At the rev-vdW-DF2 level, H₂O on Si-terminated tetragonal WSi₂(112) (remark: this method missed its lab check on binding energies) shows a ΔG of adsorption at 200 °C and a pressure of 10 Pa, harmonic adsorbate model of 0.64 eV, a ΔG of adsorption at 300 °C and a pressure of 10 Pa, harmonic adsorbate model of 0.85 eV and a ΔG of adsorption at 400 °C and a pressure of 10 Pa, harmonic adsorbate model of 1.06 eV.

According to optB88-vdW//rev-vdW-DF2, HF on the Ru/Si-terminated CsCl-type RuSi(110) surface (remark: the same calculation in rev-vdW-DF2 missed its lab check on binding energies) has a ΔG of adsorption at 200 °C and a pressure of 10 Pa, harmonic adsorbate model of 0.68 eV, a ΔG of adsorption at 300 °C and a pressure of 10 Pa, harmonic adsorbate model of 0.85 eV and a ΔG of adsorption at 400 °C and a pressure of 10 Pa, harmonic adsorbate model of 1.03 eV.

At the optB88-vdW//rev-vdW-DF2 level, adsorbed Al(C5H7O2)I2 on the mixed Al–Sc-terminated (111) facet of Al₃Sc (acac: acetylacetonate) (remark: the same calculation in rev-vdW-DF2 missed its lab check on binding energies) shows a ΔG of adsorption at 200 °C and a pressure of 10 Pa, harmonic adsorbate model of -0.93 eV, a ΔG of adsorption at 300 °C and a pressure of 10 Pa, harmonic adsorbate model of -0.61 eV and a ΔG of adsorption at 400 °C and a pressure of 10 Pa, harmonic adsorbate model of -0.30 eV.

According to optB88-vdW//rev-vdW-DF2, CH3I adsorbed on Si-terminated tetragonal MoSi2(112) (remark: the same calculation in rev-vdW-DF2 missed its lab check on binding energies) has a ΔG of adsorption at 200 °C and a pressure of 10 Pa, harmonic adsorbate model of 0.52 eV, a ΔG of adsorption at 300 °C and a pressure of 10 Pa, harmonic adsorbate model of 0.73 eV and a ΔG of adsorption at 400 °C and a pressure of 10 Pa, harmonic adsorbate model of 0.94 eV.

At the RPBE//rev-vdW-DF2 level, CH₃C(O)NCH₂/Ru(101̄5) (remark: the same calculation in rev-vdW-DF2 missed its lab check on binding energies) shows a ΔG of adsorption at 200 °C and a pressure of 10 Pa, harmonic adsorbate model of -0.70 eV, a ΔG of adsorption at 300 °C and a pressure of 10 Pa, harmonic adsorbate model of -0.41 eV and a ΔG of adsorption at 400 °C and a pressure of 10 Pa, harmonic adsorbate model of -0.13 eV.

According to r2SCAN+rVV10//rev-vdW-DF2, SiO/Ir(211) (remark: the same calculation in rev-vdW-DF2 missed its lab check on binding energies) has a ΔG of adsorption at 200 °C and a pressure of 10 Pa, harmonic adsorbate model of -3.45 eV, a ΔG of adsorption at 300 °C and a pressure of 10 Pa, harmonic adsorbate model of -3.19 eV and a ΔG of adsorption at 400 °C and a pressure of 10 Pa, harmonic adsorbate model of -2.94 eV.

According to RPBE//rev-vdW-DF2, BH₂F/Mo(321) (remark: the same calculation in rev-vdW-DF2 missed its lab check on binding energies) has a ΔG of adsorption at 200 °C and a pressure of 10 Pa, harmonic adsorbate model of -0.19 eV, a ΔG of adsorption at 300 °C and a pressure of 10 Pa, harmonic adsorbate model of 0.06 eV and a ΔG of adsorption at 400 °C and a pressure of 10 Pa, harmonic adsorbate model of 0.30 eV.

According to RPBE//rev-vdW-DF2, Al(N(CH₃)₂)F₂* on Al-terminated Al₃Ta(110) (remark: the same calculation in rev-vdW-DF2 missed its lab check on binding energies) has a ΔG of adsorption at 200 °C and a pressure of 10 Pa, harmonic adsorbate model of -0.32 eV, a ΔG of adsorption at 300 °C and a pressure of 10 Pa, harmonic adsorbate model of -0.03 eV and a ΔG of adsorption at 400 °C and a pressure of 10 Pa, harmonic adsorbate model of 0.25 eV.

According to optB88-vdW//rev-vdW-DF2, Al(CH3)Cl2 adsorbed on W(110) (remark: the same calculation in rev-vdW-DF2 missed its lab check on binding energies; some starts fell apart, so it may be short-lived) has a ΔG of adsorption at 200 °C and a pressure of 10 Pa, harmonic adsorbate model of -1.05 eV, a ΔG of adsorption at 300 °C and a pressure of 10 Pa, harmonic adsorbate model of -0.79 eV and a ΔG of adsorption at 400 °C and a pressure of 10 Pa, harmonic adsorbate model of -0.54 eV.

At the optB88-vdW//rev-vdW-DF2 level, Cu(hfac)2 adsorbed on Cu(111) (hfac: hexafluoroacetylacetonate) (remark: the same calculation in rev-vdW-DF2 missed its lab check on binding energies) shows a ΔG of adsorption at 200 °C and a pressure of 10 Pa, harmonic adsorbate model of -0.69 eV, a ΔG of adsorption at 300 °C and a pressure of 10 Pa, harmonic adsorbate model of -0.41 eV and a ΔG of adsorption at 400 °C and a pressure of 10 Pa, harmonic adsorbate model of -0.14 eV.

According to optB88-vdW//rev-vdW-DF2, (CH₃)₂NNH₂/TiN(100) with mixed N/Ti termination (remark: the same calculation in rev-vdW-DF2 missed its lab check on binding energies) has a ΔG of adsorption at 200 °C and a pressure of 10 Pa, harmonic adsorbate model of 0.12 eV, a ΔG of adsorption at 300 °C and a pressure of 10 Pa, harmonic adsorbate model of 0.39 eV and a ΔG of adsorption at 400 °C and a pressure of 10 Pa, harmonic adsorbate model of 0.66 eV.

According to rev-vdW-DF2, HCN adsorbed on the Si-terminated HfSi(210) surface (b < c < a) (remark: this method missed its lab check on binding energies) has a ΔG of adsorption at 200 °C and a pressure of 10 Pa, harmonic adsorbate model of -0.53 eV, a ΔG of adsorption at 300 °C and a pressure of 10 Pa, harmonic adsorbate model of -0.27 eV and a ΔG of adsorption at 400 °C and a pressure of 10 Pa, harmonic adsorbate model of -0.02 eV.

At the r2SCAN+rVV10//rev-vdW-DF2 level, AlH₂(Me-amd) on NiAl(110) terminated by both Al and Ni (Me-amd: N,N'-dimethylacetamidinate) (remark: the same calculation in rev-vdW-DF2 missed its lab check on binding energies) shows a ΔG of adsorption at 200 °C and a pressure of 10 Pa, harmonic adsorbate model of -1.27 eV, a ΔG of adsorption at 300 °C and a pressure of 10 Pa, harmonic adsorbate model of -1.00 eV and a ΔG of adsorption at 400 °C and a pressure of 10 Pa, harmonic adsorbate model of -0.73 eV.

According to r2SCAN+rVV10//rev-vdW-DF2, NiCp2 adsorbed on Si-terminated NiSi2(111) (remark: the same calculation in rev-vdW-DF2 missed its lab check on binding energies) has a ΔG of adsorption at 200 °C and a pressure of 10 Pa, harmonic adsorbate model of 0.44 eV, a ΔG of adsorption at 300 °C and a pressure of 10 Pa, harmonic adsorbate model of 0.74 eV and a ΔG of adsorption at 400 °C and a pressure of 10 Pa, harmonic adsorbate model of 1.04 eV.

At the rev-vdW-DF2 level, CH₃CH₂CH₂CH₃ adsorbed on the Si-terminated TiSi(210) surface (b < c < a) (remark: this method missed its lab check on binding energies) shows a ΔG of adsorption at 200 °C and a pressure of 10 Pa, harmonic adsorbate model of 0.67 eV, a ΔG of adsorption at 300 °C and a pressure of 10 Pa, harmonic adsorbate model of 0.90 eV and a ΔG of adsorption at 400 °C and a pressure of 10 Pa, harmonic adsorbate model of 1.13 eV.

According to optB88-vdW//rev-vdW-DF2, Hacac adsorbed on Al/Co-terminated CoAl(110) (Hacac: acetylacetone (enol)) (remark: the same calculation in rev-vdW-DF2 missed its lab check on binding energies) has a ΔG of adsorption at 200 °C and a pressure of 10 Pa, harmonic adsorbate model of 0.03 eV, a ΔG of adsorption at 300 °C and a pressure of 10 Pa, harmonic adsorbate model of 0.35 eV and a ΔG of adsorption at 400 °C and a pressure of 10 Pa, harmonic adsorbate model of 0.67 eV.

At the r2SCAN+rVV10//rev-vdW-DF2 level, CH₃I on Si-terminated C54-TiSi₂(111) (remark: the same calculation in rev-vdW-DF2 missed its lab check on binding energies) shows a ΔG of adsorption at 200 °C and a pressure of 10 Pa, harmonic adsorbate model of 0.54 eV, a ΔG of adsorption at 300 °C and a pressure of 10 Pa, harmonic adsorbate model of 0.76 eV and a ΔG of adsorption at 400 °C and a pressure of 10 Pa, harmonic adsorbate model of 0.98 eV.

According to optB88-vdW//rev-vdW-DF2, cyclo[C(CH2)CHCHCHCH] adsorbed on Rh(111) (remark: the same calculation in rev-vdW-DF2 missed its lab check on binding energies) has a ΔG of adsorption at 200 °C and a pressure of 10 Pa, harmonic adsorbate model of -2.12 eV, a ΔG of adsorption at 300 °C and a pressure of 10 Pa, harmonic adsorbate model of -1.82 eV and a ΔG of adsorption at 400 °C and a pressure of 10 Pa, harmonic adsorbate model of -1.53 eV.

According to rev-vdW-DF2, Al(C₂H₅)₂(acac)* on Al–Ir-terminated IrAl(110) (acac: acetylacetonate) (remark: this method missed its lab check on binding energies; a bond is so stretched that an adsorbate may be little more than its pieces) has a ΔG of adsorption at 200 °C and a pressure of 10 Pa, harmonic adsorbate model of -0.18 eV, a ΔG of adsorption at 300 °C and a pressure of 10 Pa, harmonic adsorbate model of 0.20 eV and a ΔG of adsorption at 400 °C and a pressure of 10 Pa, harmonic adsorbate model of 0.58 eV.

According to rev-vdW-DF2, NO adsorbed on Ni/Si-terminated NiSi(010) (axes b < a < c) (remark: this method missed its lab check on binding energies) has a ΔG of adsorption at 200 °C and a pressure of 10 Pa, harmonic adsorbate model of -1.35 eV, a ΔG of adsorption at 300 °C and a pressure of 10 Pa, harmonic adsorbate model of -1.09 eV and a ΔG of adsorption at 400 °C and a pressure of 10 Pa, harmonic adsorbate model of -0.83 eV.

At the rev-vdW-DF2 level, CH₃CH₂CH₃ adsorbate on Al₃Ti(110), Al-terminated (remark: this method missed its lab check on binding energies) shows a ΔG of adsorption at 200 °C and a pressure of 10 Pa, harmonic adsorbate model of 0.78 eV, a ΔG of adsorption at 300 °C and a pressure of 10 Pa, harmonic adsorbate model of 0.99 eV and a ΔG of adsorption at 400 °C and a pressure of 10 Pa, harmonic adsorbate model of 1.19 eV.

According to optB88-vdW//rev-vdW-DF2, CH₂CO/Ni(111) (remark: the same calculation in rev-vdW-DF2 missed its lab check on binding energies) has a ΔG of adsorption at 200 °C and a pressure of 10 Pa, harmonic adsorbate model of -0.02 eV, a ΔG of adsorption at 300 °C and a pressure of 10 Pa, harmonic adsorbate model of 0.24 eV and a ΔG of adsorption at 400 °C and a pressure of 10 Pa, harmonic adsorbate model of 0.51 eV.

At the rev-vdW-DF2 level, CH₂CCH₂* on Si-terminated IrSi(011) (setting with b < a < c) (remark: this method missed its lab check on binding energies) shows a ΔG of adsorption at 200 °C and a pressure of 10 Pa, harmonic adsorbate model of -0.48 eV, a ΔG of adsorption at 300 °C and a pressure of 10 Pa, harmonic adsorbate model of -0.20 eV and a ΔG of adsorption at 400 °C and a pressure of 10 Pa, harmonic adsorbate model of 0.08 eV.

According to rev-vdW-DF2, MoO₂Cl₂ adsorbate on Mo₃Si(110), Si-terminated (remark: this method missed its lab check on binding energies) has a ΔG of adsorption at 200 °C and a pressure of 10 Pa, harmonic adsorbate model of -1.51 eV, a ΔG of adsorption at 300 °C and a pressure of 10 Pa, harmonic adsorbate model of -1.22 eV and a ΔG of adsorption at 400 °C and a pressure of 10 Pa, harmonic adsorbate model of -0.93 eV.

At the r2SCAN+rVV10//rev-vdW-DF2 level, CH₃CCH adsorbate on RuAl(100), Al-terminated (remark: the same calculation in rev-vdW-DF2 missed its lab check on binding energies; the program warned about an electronic state) shows a ΔG of adsorption at 200 °C and a pressure of 10 Pa, harmonic adsorbate model of -0.27 eV, a ΔG of adsorption at 300 °C and a pressure of 10 Pa, harmonic adsorbate model of -0.02 eV and a ΔG of adsorption at 400 °C and a pressure of 10 Pa, harmonic adsorbate model of 0.23 eV.

At the optB88-vdW//rev-vdW-DF2 level, CH₃OH on the γ-TiAl(110) surface terminated by Al (remark: the same calculation in rev-vdW-DF2 missed its lab check on binding energies) shows a ΔG of adsorption at 200 °C and a pressure of 10 Pa, harmonic adsorbate model of 0.43 eV, a ΔG of adsorption at 300 °C and a pressure of 10 Pa, harmonic adsorbate model of 0.66 eV and a ΔG of adsorption at 400 °C and a pressure of 10 Pa, harmonic adsorbate model of 0.89 eV.

According to r2SCAN+rVV10//rev-vdW-DF2, CH₃CH(CH₃)CH₃/HfN(100) with mixed Hf/N termination (remark: the same calculation in rev-vdW-DF2 missed its lab check on binding energies; the program warned about an electronic state) has a ΔG of adsorption at 200 °C and a pressure of 10 Pa, harmonic adsorbate model of 0.55 eV, a ΔG of adsorption at 300 °C and a pressure of 10 Pa, harmonic adsorbate model of 0.78 eV and a ΔG of adsorption at 400 °C and a pressure of 10 Pa, harmonic adsorbate model of 1.00 eV.